{"compound": "A15 AuV3", "system": "(111) biaxial strain, ε∥ = +1.5%, ε⊥ = 0", "method": "DFT (r2SCAN)", "electronic DOS in a window of about ±0.2 eV centered on the Fermi energy [states/eV per atom]": 1.612, "average in-plane stress (tensile positive) [GPa]": 6.352}